Within DFT-r2SCAN, intermetallic TiAl in P4/mmm, no. 123 (L10 structure, in uniaxial strain normal to (110), lateral lattice held) (remark: past the first instability in r2SCAN) is found to have a strain energy (at 30% tensile strain) of 472.4 meV/atom, a strain energy (at 33% tensile strain) of 535.6 meV/atom, a strain energy (at 36% tensile strain) of 598.3 meV/atom and a strain energy (at 39% tensile strain) of 660.5 meV/atom.